transition-state theory on r2SCAN+rVV10 (no better than guessing on published processes) predicts that the initial uptake of tricarbonyl(trimethylenemethane)ruthenium after the inhibitor acetic acid (100 Pa; a full layer wherever it stays) on Cu2O(100) with 5.6 bridging OH per nm² (a model of copper's native oxide) versus amorphous SiO2 with 4.1 OH per nm² (precursor at 10 Pa) (remark: this method missed its lab check on sticking probabilities; first steps on ideal surfaces, not a film's selectivity; one patch of a glass that a learned potential made; the reference surface relaxed to a lower form; the slab has a lower form; this approach missed its lab check on selectivity; uptake on SiO2 may be too high; uptake on oxidised Cu is rough) has a log10 of the uptake rate on oxidised Cu over that on SiO2 (150 °C) of -3.1 and a log10 of the uptake rate on oxidised Cu over that on SiO2 (250 °C) of -2.4.